DFT results

r2SCAN+rVV10 predicts that nickel(II) thiocyanate in C2/m, monoclinic (at 300 K) has a grain-interior phonon thermal conductivity parallel to a at 100 nm grain size of 9.7 W m-1 K-1 and an intragrain lattice thermal conductivity along b for a grain size of 100 nm of 5.9 W m-1 K-1.